Simulation summary

DD-PBE0 on HSE06 geometries predicts that the Na_Al defect in sapphire (alumina) (charge 0, spin 1, about C1 symmetry, nucleus: Al with 6 O at 1.81 to 2.02 Å, 1.88 Å from the atom with the most spin, mean of 2 alike) has a ²⁷Al nuclear quadrupole coupling constant (NQCC) of -4.84 MHz and a spin density integrated over the atom's Voronoi cell of -0.009 electrons.

HSE predicts that Zn on Al's site next to Zn on Al's site in wurtzite AlN (P63mc) (charge 0, spin 1, about Cs symmetry, nucleus: Al with 4 N at 1.87 to 1.90 Å, 1.87 Å from the atom with the most spin, mean of 2 alike) (remark: sensitive to the k-mesh) has a ²⁷Al nuclear quadrupole coupling constant (NQCC) of 4.33 MHz, an EFG asymmetry parameter η of 0.47, a spin density integrated over the atom's Voronoi cell of -0.002 electrons, a spin-up minus spin-down s occupation in the atom's PAW sphere of -0.003 electrons, an integrated p spin density inside the atomic PAW sphere of -0.005 electrons and a Nd↑ − Nd↓ in the atom's PAW sphere of 0.003 electrons.